Co3Ni4Pt [Pmmm], (111) surface
functional: r2SCAN meta-GGA
specific surface energy: 2.4 J/m2